First-principles data

With harmonic transition-state theory on rev-vdW-DF2, we obtain for the reaction RuO(cymene)* → Ru(cymene)* + O* on Ru(10-15) precovered with 8.9 O per nm² (1.69 nm² cell, cymene: p-cymene) (remark: this method missed its lab check on clean surfaces' barriers; the layer rearranges into a higher form than its reference, and a lower one may exist; the layer has a lower arrangement that the search missed; the search may have missed a lower arrangement of the layer) a 200 °C forward rate constant, log10(k/s⁻¹) of 10.3, a 300 °C forward rate constant, log10(k/s⁻¹) of 10.7 and a 400 °C forward rate constant, log10(k/s⁻¹) of 11.0.
Calculations on the bond scission of adsorbed CH$_{2}$CCHC that gives CHCCHC* and H* on rhodium (100) with harmonic transition-state theory on r2SCAN+rVV10//rev-vdW-DF2 (remark: the same calculation in rev-vdW-DF2 missed its lab check on barriers) yield a 200 °C forward rate constant, log10(k/s⁻¹) of 11.3, a 300 °C forward rate constant, log10(k/s⁻¹) of 11.6, a 400 °C forward rate constant, log10(k/s⁻¹) of 11.8 and a common logarithm of the rate constant of the back reaction in s⁻¹ per site, at 300 °C and unit coverages of 6.6.
Calculations on AlI$_{2}$* → AlI* + I* on η2-CuAl(001) (Al/Cu-terminated, axis convention b < c < a) with harmonic transition-state theory on r2SCAN+rVV10//rev-vdW-DF2 (remark: the same calculation in rev-vdW-DF2 missed its lab check on barriers) yield a 200 °C forward rate constant, log10(k/s⁻¹) of 8.7, a 300 °C forward rate constant, log10(k/s⁻¹) of 9.4, a 400 °C forward rate constant, log10(k/s⁻¹) of 9.9 and a common logarithm of the rate constant of the back reaction in s⁻¹ per site, at 300 °C and unit coverages of 9.5.
Calculations on the reaction (Cp)* → cyclo[CCHCHCHCH]* + H* on Al/Cu-terminated θ-CuAl2(101) with harmonic transition-state theory on r2SCAN+rVV10//rev-vdW-DF2 (remark: the same calculation in rev-vdW-DF2 missed its lab check on barriers) yield a 200 °C forward rate constant, log10(k/s⁻¹) of -1.3, a 300 °C forward rate constant, log10(k/s⁻¹) of 1.2, a 400 °C forward rate constant, log10(k/s⁻¹) of 3.0 and a common logarithm of the rate constant of the back reaction in s⁻¹ per site, at 300 °C and unit coverages of 3.3.
With harmonic transition-state theory on optB88-vdW//rev-vdW-DF2, we obtain for the reaction CH3OH* → CH3O* + H* on Mo(321) precovered with 9.0 CO per nm² (1.11 nm² cell) (remark: the same calculation in rev-vdW-DF2 missed its lab check on clean surfaces' barriers; the layer has a lower arrangement that the search missed; the layer rearranges into a higher form than its reference, and a lower one may exist; the search may have missed a lower arrangement of the layer) a 200 °C forward rate constant, log10(k/s⁻¹) of 6.2, a 300 °C forward rate constant, log10(k/s⁻¹) of 7.5 and a 400 °C forward rate constant, log10(k/s⁻¹) of 8.4.
With harmonic transition-state theory on optB88-vdW//rev-vdW-DF2, we obtain for the elementary step Zn(C$_{2}$H$_{5}$)$_{2}$* → Zn(C$_{2}$H$_{5}$)* + C$_{2}$H$_{5}$* on the Ir(111) surface precovered by acetylacetonate (3.1 per nm²) (1.61 nm² cell, acac: acetylacetonate) (remark: the same calculation in rev-vdW-DF2 missed its lab check on clean surfaces' barriers; it may split as it lands; the layer has a lower arrangement that the search missed; the layer rearranges into a higher form than its reference, and a lower one may exist; the search may have missed a lower arrangement of the layer; getting through the layer probably has a higher barrier; may be too fast, as any rise to the separated fragments isn't counted) a 200 °C forward rate constant, log10(k/s⁻¹) of 3.9, a 300 °C forward rate constant, log10(k/s⁻¹) of 5.0 and a 400 °C forward rate constant, log10(k/s⁻¹) of 5.8.
Calculations on the reaction Co(iPr-dad)2* → Co(CH3CH(CH3)NCHCNCH(CH3)CH3)(iPr-dad)* + H* on Co/Si-terminated CoSi2(110) (iPr-dad: 1,4-diisopropyl-1,4-diazabutadiene) with harmonic transition-state theory on optB88-vdW//rev-vdW-DF2 (remark: the same calculation in rev-vdW-DF2 missed its lab check on barriers) yield a 200 °C forward rate constant, log10(k/s⁻¹) of 5.4, a 300 °C forward rate constant, log10(k/s⁻¹) of 6.5, a 400 °C forward rate constant, log10(k/s⁻¹) of 7.3, a common logarithm of the rate constant of the back reaction in s⁻¹ per site, at 300 °C and unit coverages of -8.7 and a log10 of the reactive sticking coefficient at 300 °C of 0.0.
With harmonic transition-state theory on optB88-vdW//rev-vdW-DF2, we obtain for the NiSi(010) surface step CH$_{3}$C(CH$_{3}$)NC(CH$_{2}$)NCH(CH$_{2}$)CH$_{2}$(ad) → CH$_{3}$C(CH$_{2}$)NC(CH$_{2}$)NCH(CH$_{2}$)CH$_{2}$(ad) + H(ad) (Ni/Si-terminated, cell edges b < a < c) (remark: the same calculation in rev-vdW-DF2 missed its lab check on barriers) a 200 °C forward rate constant, log10(k/s⁻¹) of 8.8, a 300 °C forward rate constant, log10(k/s⁻¹) of 9.7, a 400 °C forward rate constant, log10(k/s⁻¹) of 10.4 and a common logarithm of the rate constant of the back reaction in s⁻¹ per site, at 300 °C and unit coverages of 2.0.